Computed values

DFT (r2SCAN) gives Zr3Mo/ZrO2 (remark: a learned potential made the glass; this method failed a lab check: effective work function on HfO₂) a metal gate effective work function of 3.801 eV.
r2SCAN+rVV10 predicts that HgPSe3 in bilayer form (remark: this method failed a lab check: work of separation) has a work of adhesion of 0.277 J/m².
r2SCAN+rVV10 gives tetragonal MoO2 (100) on top of tetragonal HgCdTe2 (100) [zincblende (110)] (remark: this method failed a lab check: work of separation) an interfacial work of separation of 0.17 J/m².
r2SCAN+rVV10 predicts that P-3m1 CaMg2As2(10-11) on F-43m BeTe(110) has an interfacial work of separation of 0.28 J/m², a smallest cross-interface atomic separation of 2.32 Å and an interface dipole potential of -0.41 eV.
hybrid DFT (HSE06) predicts that Al substituting for Si at the sevenfold-coordinated CoSi2(001)/Si(001) interface (1.69×10¹⁴ cm⁻²) (remark: another sort of site lies lower; the contact is strongly strained; an idealized interface; the same calculation in r2SCAN failed its lab check) has an energy on the substitutional site in the interior of Si relative to the main interface site of 1.34 eV, a site energy when replacing a host atom in the third silicon atomic layer, with the main interface site taken as zero of 0.80 eV, an energy of an interstitial at the interface relative to the main interface site of -0.71 eV, an energy at the Si site in the second atomic layer of CoSi2 relative to the main interface site of 0.00 eV and a site energy when replacing silicon in the interior of CoSi2, with the main interface site taken as zero of 0.23 eV.
r2SCAN with HSE06 band edges predicts that a ScGa2 contact on O-terminated diamond (100) (remark: this method failed its lab check) has an Ec − EF at the interface of 3.16 eV and an EF − Ev at the interface of 2.14 eV.
r2SCAN+rVV10 gives tetragonal CaGeN2 (110) on top of rhombohedral KYS2 (0001) an interfacial work of separation of 0.63 J/m², a smallest cross-interface atomic separation of 2.51 Å and an interface dipole potential of 3.04 eV.
r2SCAN with hybrid band edges predicts that amorphous Si0.8Pr0.2O1.9 on GaN (remark: a learned potential made the glass; this method failed a lab check: barrier for electrons; 4f levels left out) has a ΔEc (Si0.8Pr0.2O1.9 relative to GaN) of 3.151 eV.